Computed values

[DFT (r2SCAN)] amorphous In-Ga-Zn oxide (In:Ga:Zn = 1:3:6), Ga atom (with a share of the trapped electrons; neighbours O at 1.89, 1.90 and 2.04 Å; nearest metal Zn at 2.61 Å; 1.52 Å from the defect) at an O vacancy (charge 0; the missing O was bonded to 2 Ga and 2 Zn; nearest metals Ga at 1.5 Å, Zn at 1.6 Å, Zn at 2.3 Å, Ga at 2.7 Å and Ga at 3.5 Å) (remark: not checked against measurements; a learned potential made the glass; with the core hole its sign may differ): initial-state Ga 1s binding-energy shift (relative to its element's mean in the defect-free film) = 0.40 eV, initial-state Ga 1s binding-energy shift (relative to the same atom without the defect) = -0.11 eV
[DFT (r2SCAN)] Ga2O3 (amorphous), Ga atom (bonded to 4 O; 3.32 Å from the defect) at an O vacancy with one H 2.3 Å away (charge -1; as H on metal; the missing O was bonded to 3 Ga; the metals nearest to the vacant site are Ga at 1.0 Å, Ga at 1.7 Å, Ga at 3.0 Å, Ga at 3.5 Å and Ga at 3.6 Å) (remark: not checked against measurements; a learned potential made the glass; metals trap two of the electrons; includes a lasting rearrangement of the glass; without the cell's charged background, about 0.2 eV higher per unit of positive charge; with the core hole its sign may differ): initial-state Ga 1s binding-energy shift (relative to its element's mean in the defect-free film) = 0.40 eV, initial-state Ga 1s binding-energy shift (relative to the same atom without the defect) = -0.06 eV
[DFT (r2SCAN)] a-In–Ga–Zn–O with cation ratio In:Ga:Zn = 2:3:1, Ga atom (bonded to 4 O; to 5 O without the defect; 2.58 Å from the defect) at an O vacancy with one H 2.0 Å away (charge -1; as H on metal; the missing O was bonded to 1 In and 2 Ga; the metals nearest to the vacant site are In at 1.5 Å, Ga at 2.0 Å, Ga at 2.6 Å, Zn at 3.3 Å and Ga at 3.4 Å) (remark: not checked against measurements; a learned potential made the glass; it may ionize in a larger cell; metals trap two of the electrons, and in HSE06 such forms are almost never as stable as charge +1; without the cell's charged background, about 0.2 eV higher per unit of positive charge; with the core hole its sign may differ): initial-state Ga 1s binding-energy shift (relative to its element's mean in the defect-free film) = -0.37 eV, initial-state Ga 1s binding-energy shift (relative to the same atom without the defect) = 0.08 eV
[DFT (r2SCAN)] non-crystalline Ga-Zn oxide of metal composition Ga:Zn = 5:1, Ga atom (with a share of the trapped electrons; neighbours O at 1.91, 1.92, 2.10 and 2.17 Å; nearest metal Ga at 2.40 Å; 4.66 Å from the defect) at interstitial H (charge -1; as a hydroxyl; nearest metals Ga at 2.3 Å, Ga at 2.4 Å, Ga at 2.4 Å, Zn at 2.7 Å and Ga at 3.1 Å) (remark: not checked against measurements; a learned potential made the glass; metals trap two of the electrons; includes a lasting rearrangement of the glass; without the cell's charged background, about 0.2 eV higher per unit of positive charge; with the core hole its sign may differ): initial-state Ga 1s binding-energy shift (relative to its element's mean in the defect-free film) = -0.04 eV, initial-state Ga 1s binding-energy shift (relative to the same atom without the defect) = -0.66 eV